With GGA-PBEsol, we obtain for VMnB (Fmmm) a density of states within about 0.2 eV of the Fermi level of 0.934 states/eV per atom, a spin polarisation near the Fermi level of -1.30 % and a largest spin moment on one atom of 0.378 μB.

Calculations on C5Si3W2 (I-4m2, No. 119) with DFT-LDA (remark: doubtful: the average over energy may be far from the value at the Fermi level itself, and can even change the other way) yield a density of states within about 0.2 eV of the Fermi level of 0.331 states/eV per atom.

Calculations on SbO2 (I41/amd) with GGA-PBE yield a density of states within about 0.2 eV of the Fermi level of 0.212 states/eV per atom and an energy relative to the C2/c structure of 146.5 meV/atom.

With SCAN, we obtain for CNb2P MAX phase a density of states within about 0.2 eV of the Fermi level of 0.308 states/eV per atom.

Calculations on Al3Cu (Cmmm, No. 65) with AM05 yield a density of states within about 0.2 eV of the Fermi level of 0.351 states/eV per atom and a mean Fermi velocity of 10.29 10⁵ m/s.

With GGA-PBEsol, we obtain for Hf2ZrV (Imm2) (-1% biaxial strain in the (001) plane) a density of states within about 0.2 eV of the Fermi level of 1.331 states/eV per atom, a mean Fermi velocity of 2.297 10⁵ m/s, a spin polarisation near the Fermi level of -30.84 % and a largest spin moment on one atom of 1.646 μB.

Calculations on L12 Al3Sc (Pm-3m, No. 221) with DFT-LDA yield a density of states within about 0.2 eV of the Fermi level of 0.316 states/eV per atom and a mean Fermi velocity of 7.329 10⁵ m/s.

With GGA-PBEsol, we obtain for RuCo3Si4 (R3) a density of states within about 0.2 eV of the Fermi level of 0.604 states/eV per atom, a spin polarisation near the Fermi level of -36.79 % and a largest spin moment on one atom of 0.249 μB.

Calculations on Pt2Ni2GeSi3 (Pm) (-1% biaxial strain in the (100) plane) with GGA-PBE yield a density of states within about 0.2 eV of the Fermi level of 0.256 states/eV per atom, an energy relative to the unstrained cell of 2.260 meV/atom and a mean in-plane stress, positive in tension of -2.556 GPa.

With GGA-PBEsol, we obtain for Ti (P6/mmm) (remark: doubtful: the average over energy may be far from the value at the Fermi level itself, and can even change the other way) a density of states within about 0.2 eV of the Fermi level of 0.958 states/eV per atom.

With GGA-PBE, we obtain for BiGa2P (R3m, No. 160) (-1% uniaxial strain along [0001]) a density of states within about 0.2 eV of the Fermi level of 0.161 states/eV per atom, a mean Fermi velocity of 4.258 10⁵ m/s, an energy relative to the unstrained cell of 0.735 meV/atom and a uniaxial stress, positive in tension of -0.815 GPa.

With r²SCAN, we obtain for a two-dimensional (2D) nanosheet of S8SnTa3 (on the lattice of Ti3SnS8) (remark: doubtful) a density of states within about 0.2 eV of the Fermi level of 0.497 states/eV per atom.

With GGA-PBE, we obtain for FeNiPt2 (P4/mmm, No. 123) (+1.2% uniaxial strain along [001]) a density of states within about 0.2 eV of the Fermi level of 1.095 states/eV per atom, a mean Fermi velocity of 3.524 10⁵ m/s, a spin polarisation near the Fermi level of -46.94 %, a largest spin moment on one atom of 2.963 μB, an energy relative to the unstrained cell of 1.138 meV/atom and a uniaxial stress, positive in tension of 2.288 GPa.

Calculations on Al4NiPt3 (R3, No. 146) with GGA-PBE yield a density of states within about 0.2 eV of the Fermi level of 0.208 states/eV per atom.

Calculations on Mg2PdZn (P4/mmm, No. 123) (+1% uniaxial strain along [001], other dimensions held) with GGA-PBEsol yield a density of states within about 0.2 eV of the Fermi level of 0.306 states/eV per atom.

With AM05, we obtain for Co3Rh3W2 (Amm2, No. 38) (+3% uniaxial strain along [001]) a density of states within about 0.2 eV of the Fermi level of 0.831 states/eV per atom, a spin polarisation near the Fermi level of -0.47 % and a largest spin moment on one atom of 0.281 μB.